{"compound": "Au at an Pd site in a-Pd78Cu6Si16", "system": "mean over sites", "method": "RPBE on r2SCAN geometries", "remark": "not checked against measurements; a learned potential made the glass; sites were chosen for an easy hop of the host's atom", "binding energy to a neighbouring Pd vacancy (positive if they attract) [eV]": 0.09}
{"compound": "Rh on Pd's site in amorphous Pd80Si20", "system": "mean over sites", "method": "r²SCAN", "remark": "not checked against measurements; a learned potential made the glass; some hops don't start from their lowest state; some hops differ from the host atom's; only 2 sites gave a value; sites were chosen for an easy hop of the host's atom", "binding energy to a neighbouring Pd vacancy (positive if they attract) [eV]": -0.10}
{"compound": "Al on Pd's site in amorphous Pd80Si20", "system": "mean over sites", "method": "PBEsol on r2SCAN geometries", "remark": "not checked against measurements; a learned potential made the glass; some hops differ from the host atom's; sites were chosen for an easy hop of the host's atom", "binding energy to a neighbouring Pd vacancy (positive if they attract) [eV]": -0.06}